{"formula": "ordered MgFeZr₀.₅Ti₀.₅P₃O₁₂", "sg": "R3, No. 146", "case": "(101̄4) facet", "xc": "r2SCAN+U", "remark": "may be polar", "γ_surf [J/m^2]": 0.70}
{"formula": "AuReTa₆", "sg": "Pm3̄, No. 200", "case": "(111) facet", "xc": "r2SCAN+rVV10", "γ_surf [J/m^2]": 3.15}
{"formula": "SiTe", "sg": "Cmc2₁, No. 36", "case": "(010) facet", "xc": "r2SCAN+rVV10", "γ_surf [J/m^2]": 0.16}
{"formula": "Zn₁₈Mg₁₇SrSe₁₈S₁₈", "sg": "P3m1, No. 156", "case": "(101̄0) facet", "xc": "r2SCAN meta-GGA", "γ_surf [J/m^2]": 0.47}
{"formula": "UB₁₂", "sg": "Fm3̄m, No. 225", "case": "(331) facet", "xc": "r2SCAN+rVV10", "γ_surf [J/m^2]": 3.64}
{"formula": "Be₂Hf", "sg": "P6/mmm, No. 191", "case": "(101̄2) facet", "xc": "r2SCAN+rVV10", "γ_surf [J/m^2]": 2.66}
{"formula": "ordered HgSn₀.₅Si₀.₅P₂", "sg": "I4̄, No. 82", "case": "(114) facet", "xc": "r2SCAN+rVV10", "γ_surf [J/m^2]": 0.79}
{"formula": "Tl₂Pd₂Sr", "sg": "Pnma, No. 62", "case": "(101) facet", "xc": "r2SCAN meta-GGA", "γ_surf [J/m^2]": 0.69}